Compound  Space group  Case  Method  Remark  Result
monoclinic CaGe4O9  #5  -  PBEsol+D3(BJ)  doubtful: it includes the strain energy of another functional's geometry  E_form -1.92 eV atom⁻¹
cubic intermetallic Ir2ZnGa  #225  neutral gallium vacancy defect, 32-atom cell, chemical potentials of the pure elements  MS-B86bl  doubtful: it includes the strain energy of another functional's geometry  E_f 3.83 eV
tetragonal intermetallic V5MnFe4  #123  (110) face, 6.0 Å thick layer  r2SCAN meta-GGA  doubtful  workfunction 4.58 eV
cubic intermetallic Pd2AuBi  #225  silicon substituting for bismuth, 1 in every 8 substituted  PET-MAD-S 1.6 (machine-learned potential)  -  energy of substitution -0.57 eV
tetragonal intermetallic Ir2CoNiAl4  #123  neutral oxygen at an interstitial site, 32-atom cell, chemical potentials of the pure elements  r2SCAN meta-GGA  -  E_f -1.33 eV
hexagonal Ti2Si (titanium silicide)  #194  (10-10) face, 15.2 Å thick layer  DFT (PBEsol)  -  surface energy per unit area 2.58 J/m2
hexagonal CaZnPH  #186  -  PET-OMAD-S (machine-learned potential)  -  G_VRH 51.50 GPa; E_Hill 121.1 GPa; elastic stiffness constant C11 145.1 GPa; elastic stiffness constant C12 26.71 GPa; elastic stiffness constant C13 29.68 GPa; elastic stiffness constant C33 103.4 GPa
tetragonal NbVB (niobium vanadium boride)  #139  (100) face, 4.9 Å thick layer  optB88-vdW  -  theoretical energy gap 0.00 eV
tetragonal intermetallic Co5Pt4  #139  (110) face, 11.1 Å thick layer  HSE06 hybrid DFT  doubtful: it includes the strain energy of another functional's geometry  surface energy per unit area 1.07 J/m2
tetragonal intermetallic Cs2SrMgBi2  #115  -  DFT (PBEsol)  -  average volume per atom 42.6 A^3/atom
orthorhombic Sc2ZrNiAu2Al3  #38  (010) face, 12.5 Å thick layer  HSE06 hybrid DFT  -  theoretical energy gap 0.00 eV
triclinic intermetallic Ag3PtAu4Al8  #1  -  PET-OMat-S (machine-learned potential)  -  E_form -0.34 eV atom⁻¹
orthorhombic intermetallic Pd6Ag5Bi  #65  -  r²SCAN+rVV10  -  average volume per atom 16.3 A^3/atom
Ta6VFe  I4/mmm  (100) surface, 11.2 Å film  HSE06 hybrid DFT  -  D(E) averaged from about 0.2 eV below to about 0.2 eV above EF 0.711 states/eV per atom
tetragonal intermetallic IrNiCu2  #99  (110) face, 3.7 Å thick layer  SevenNet-l3i5 (machine-learned potential)  -  surface energy per unit area 1.67 J/m2
tetragonal Ba5GaSi2 (barium gallium silicide)  #140  neutral barium vacancy defect (13-fold site), 32-atom cell, chemical potentials of the pure elements  PET-MAD-S 1.6 (machine-learned potential)  -  E_f 1.54 eV
tetragonal intermetallic BaCoGa6  #123  ruthenium substituting for cobalt, 1 in every 4 substituted  DFT-LDA  -  D(E) averaged from about 0.4 eV below to about 0.4 eV above EF 0.501 states/eV per atom
tetragonal In5AlSb6 (indium aluminum antimonide)  #115  neutral antimony-on-indium antisite (site 2 of 3), 24 atoms per supercell  r2SCAN meta-GGA  -  average outward breathing displacement of the defect's nearest neighbours 0.133 Å; greatest distance moved by any host atom 0.142 Å
monoclinic CaB2S4  #9  -  HSE06 hybrid DFT  -  lattice constant a 6.492 Å; lattice parameter b 14.71 Å; c-axis length 6.032 Å
tetragonal ordered Mg0.25Zn0.75Cu  #123  neutral zinc vacancy defect (site 2 of 3), 32 atoms per supercell  r2SCAN meta-GGA  doubtful: the result may have an error that comes from the set-up or the analysis  average outward breathing displacement of the defect's nearest neighbours -0.001 Å
ZrTiTa12W2  Fm-3  -  EAM (force field)  -  G_VRH 54.55 GPa; E_Hill 147.1 GPa; frequency of the highest optical mode at Γ in the computed cell 208.7 1/cm; enthalpy of mixing ΔH_mix from the Pm-3 end members TiTa6W and ZrTa6W -3.385 meV/atom; isotropic Poisson ratio (VRH) 0.348; polycrystalline P-wave velocity 3.961 km/s
rhombohedral intermetallic FeNi6  #148  (10-11) face, 8.2 Å thick layer  HSE06 hybrid DFT  -  net magnetic moment μ 1.23 μB per atom
rutile germanium(IV) oxide  #136  magnesium substituting for germanium, 1 in every 8 substituted  DFT-LDA  doubtful: it includes the strain energy of another functional's geometry  energy of substitution 2.00 eV
orthorhombic CaZn2AlSi (calcium zinc aluminum silicide)  #44  (100) face, 12.0 Å thick layer  DFT (PBEsol)  -  D(E) averaged from about 0.2 eV below to about 0.2 eV above EF 0.362 states/eV per atom